a-SiO2 (normal density, bond-switching model), reaction Si-O + H2O → Si-OH + H-O of one molecule with one Si-O bond, lowest located in a site search for this bond type / r2SCAN on r2SCAN+rVV10 geometries (remark: barely checked against measurements; the glass is a bond-switching model; probably about 0.2 eV too low, to judge by coupled cluster on molecules; the attacked bond doesn't fully break) / reaction barrier measured from the free molecule and the empty glass 0.48 eV